DFT results

1. Al2MgO4 spinel, Na interstitial defect (Na_i): r²SCAN dNN(Na–O) at q = +1 2.01 Å
2. gas-phase reaction Hf(iPr)Cl3 → HfHCl3 + propene: PBE0-D3(BJ) magnitude of the imaginary vibrational frequency at the first-order saddle point 235 cm^-1, breaking C-H bond length in the transition state 1.798 Å, breaking Hf-C bond length in the transition state 2.503 Å, internuclear distance of the partially formed Hf-H bond in the activated complex 1.842 Å
3. gaseous CoO: PBE0-D3(BJ) total dipole moment 4.75 D, HOMO energy -6.46 eV, computed ΔE_HOMO-LUMO 3.24 eV, vibrational energy at 0 K 5.6 kJ mol⁻¹, molar entropy in the standard state at 298 K 232 J/(mol K)
4. polar orthorhombic (Pca21) ZrO2 with Ba on 6.25% of the cation sites and compensating vacancies on 3.12% of the O sites, stress-free, one Zr30Ba2O62 SQS, monodomain, 1 = long axis, 3 = polarization direction with fluorite as the nonpolar reference: r²SCAN+rVV10 (remark: not checked against measurements) C44 82 GPa, C55 75 GPa, C66 99 GPa
5. Au_W in free-standing monolayer 2H-WSe2: r²SCAN+rVV10 (remark: such values missed their lab check) transition level ε(0/1+) measured from the VBM 0.28 eV, transition level ε(0/1+) measured down from the CBM 1.42 eV, defect level ε(+1/0) with respect to the vacuum level -5.07 eV, transition level ε(1-/0) measured from the VBM 1.16 eV, transition level ε(1-/0) measured down from the CBM 0.54 eV, defect level ε(0/-1) with respect to the vacuum level -4.18 eV
6. amorphous Ta2O5 with 4.7 OH/nm², reaction O-HfCl3* + H2O → O-HfCl2(OH)* + HCl (co-reactant's ligand exchange; following O-H* + HfCl4 → O-HfCl3* + HCl; the grafted Hf is bonded to two O and one OH of the surface), in-plane supercell area 1.27 nm²: rev-vdW-DF2//r²SCAN+rVV10 (remark: r2SCAN+rVV10 missed its lab check on barriers; a lower path may exist; one patch of a glass that a learned potential made; other bonds change too; the barrier may be largely the molecule's release from another site) energy barrier measured from the adsorbed state 0.73 eV, transition state energy with respect to the isolated reactants -0.07 eV, barrier for the back reaction out of an intermediate 0.68 eV, overall activation energy, largest rise from any state to a later one, with desorption included 1.10 eV
7. *SiCl3N(CH3)2 → *SiCl2N(CH3)2 + *Cl on t-MoSi2(112) (tetragonal phase, Si-terminated): harmonic transition-state theory on optB88-vdW//rev-vdW-DF2 (remark: the same calculation in rev-vdW-DF2 missed its lab check on barriers; the saddle is mainly another motion than the bond's breaking) base-10 logarithm of the forward reaction rate constant in s⁻¹ at 200 °C 4.9, base-10 logarithm of the forward reaction rate constant in s⁻¹ at 300 °C 6.2, base-10 logarithm of the forward reaction rate constant in s⁻¹ at 400 °C 7.1, base-10 logarithm of the per-site reverse rate constant in s⁻¹ at 300 °C and unit coverages -5.2, log10 γ at 300 °C, γ = reaction probability per gas-surface collision -3.7
8. bare α-Al2O3(0001), C atom (bonded to O and Co; one of 2 alike) of intact adsorbed CoCp(CO)2, coverage 0.73 per nm²: HSE06 ΔSCF on r²SCAN+rVV10 geometries (remark: its lab check passed, but had no case like this; less sure, as electrons probably drifted into a level that the hole pulls down) binding energy Eb of the carbon 1s level with respect to the vacuum level of the surface without adsorbates (calibrated to one measured line) 293.65 eV
9. normal Si–Si bond in the vicinity of the Si(001)-SiO2 interface (model no. 3), 1.6 Å into the Si from interface 1, total charge 0, reaction: Si-Si + H2 → Si-H + H-Si: r²SCAN+rVV10 + transition-state theory with a kT/h prefactor (remark: one path at one site in one model; not checked against measurements) log10 k_−1 (k_−1 in s⁻¹, reverse step, ZPE-corrected) at 125 °C -5.5, log10 k_−1 (k_−1 in s⁻¹, reverse step, ZPE-corrected) at 400 °C 2.2
10. Cl atom adsorbed on the W(110) surface: detailed balance with unit sticking on RPBE//rev-vdW-DF2 (remark: the same calculation in rev-vdW-DF2 missed its lab check on binding energies) log10 of the thermal desorption rate constant k_des in s⁻¹ at 200 °C -24.2, log10 of the thermal desorption rate constant k_des in s⁻¹ at 300 °C -17.4, log10 of the thermal desorption rate constant k_des in s⁻¹ at 400 °C -12.7
11. Al(C2H5)2Cp adsorbed on Al/Co-terminated CoAl(110): r²SCAN+rVV10//rev-vdW-DF2 (remark: the same calculation in rev-vdW-DF2 missed its lab check; the slab's lower magnetic state isn't used) formation energy (against Al(C2H5)2Cp(g)) -3.60 eV, formation energy referenced to solid Al and gas-phase CH4 and H2 6.06 eV
12. reaction 3 Rh(C2H4)2Cp(g) + 4 SiH3N(CH3)2(g) → Rh3Si4(s) + 3 CpH(g) + 4 CH3NCH2(g) + 6 C2H4(g) + 13/2 H2(g): optB88-vdW//rev-vdW-DF2 (remark: this method missed its lab check, putting depositions too far uphill) E_elec(products) − E_elec(reactants) 1.60 eV, reaction free energy at 200 °C with each gas at 1 bar -7.52 eV, reaction free energy at 300 °C with each gas at 1 bar -9.20 eV, reaction free energy at 400 °C with each gas at 1 bar -10.88 eV
13. zinc-blende InP [F-43m], Li migration by the interstitial mechanism, path: the lowest for long-range travel, charge +1: GGA-PBEsol (remark: the same calculation in r2SCAN missed its lab check) migration volume (positive if pressure raises the barrier) 1.4 Å³, strain derivative of the migration barrier for biaxial strain in the (001) plane (tensile positive) -5 meV/%, minimum strain derivative of the migration barrier over orientations, uniaxial stress along [110] (tensile strain positive) -9 meV/%, highest change in migration barrier per unit tensile strain over all orientations, uniaxial stress along [110] 3 meV/%
14. 2H-WS2, substitutional Ce impurity at the W site (Ce_W): HSE06 (remark: not checked against measurements) lowest stable net charge -2 e
15. electron-impact fragmentation of SnF2(NH2) gas into the anion SnF2⁻ and the cation NH2⁺: r²SCAN-D4//ωB97X-D3(BJ) (remark: not checked against measurements) thermodynamic threshold energy at 0 K 11.05 eV
16. an isolated pair of neutral Cs and Hf atoms, lowest electronic state found, classical scattering by the repulsive part of the potential, by centre-of-mass energy: scalar-relativistic ωB97M-V (remark: not checked against measurements) diffusion cross section at 100 eV 6.02 Å², diffusion cross section at 300 eV 3.78 Å², diffusion cross section at 1000 eV 2.12 Å², diffusion cross section at 3000 eV 1.19 Å²